Simulation summary

titanium monosilicide (TiSi) (space group Pnma, no. 62), freestanding 0.73 nm thick membrane with (010) surface orientation, made, 4 atomic layers, 300 K, current along [001]
functional: r²SCAN
remark: not checked against measurements; very sensitive to the Fermi level
ratio of ballistic conductance per cross-sectional area to that of the bulk: 1.08
ratio of electrical conductivity to that of the bulk for a common constant relaxation time: 0.614